Simulation summary

r²SCAN run on manganese monotelluride in #119 finished: calculated band gap = 2.04 eV [observed: MnTe (NiAs type, P63/mmc): band gap = 1.27 eV]
LDA run on AlBP2 in #31 finished: calculated band gap = 0.36 eV
MS0 run on Ca2AuAs in Fm-3m finished: calculated band gap = 0.36 eV
r²SCAN run on AlInCu2Ni2Ti2 in #115, fixed Ti2Pt2Cu2InAl cell finished: calculated band gap = 0.00 eV
PBEsol run on AgAlO2 in P63/mmc, +1.5% biaxial strain in the (11-20) plane, other dimensions held finished: calculated band gap = 1.37 eV [observed: unstrained AgAlO2 (β, cristobalite type): band gap = 2.95 eV]
r²SCAN run on CoNbSi in #216 finished: calculated band gap = 1.08 eV
r²SCAN+SOC run on SnZn2AuSr in #107 finished: calculated band gap = 0.00 eV
DD-r²SCANH run on Rb3KBr2Cl2F4 in #38 finished: calculated band gap = 6.13 eV
PBEsol0 run on ZnSe in P3m1 finished: calculated band gap = 2.97 eV [observed: ZnSe (F-43m): band gap = 2.7 eV (p-type)]
r²SCAN run on PbLi2SSe2 in #36 finished: calculated band gap = 1.11 eV
r²SCAN run on Zn2CdMgS3Se in #8 finished: calculated band gap = 2.29 eV
QSGW run on AlB3As2P2 in #42 finished: calculated band gap = 1.47 eV